With GGA-PBEsol, we obtain for the band of the Si-O stretch of OH bonded to Si (mixed with the Si-O stretch of O bonded to Hf and Si; motion of the slab's own bonds; 2 modes per cell) at the reacting site after the step O-H* + O-Hf(C5H5)(NMe2)2* → (O)2Hf(C5H5)(NMe2)* + HNMe2 (earlier: HfCp(NMe2)3 binds at O-H and loses NMe2 as HNMe2) on amorphous SiO₂ surface model (OH coverage = 4.1 nm⁻²) (1.5 nm² surface cell) (remark: such values missed their lab check in r2SCAN+rVV10; one small patch, and a learned potential made the glass; the product may have lower forms) an intensity-weighted mean harmonic frequency of 956 cm-1.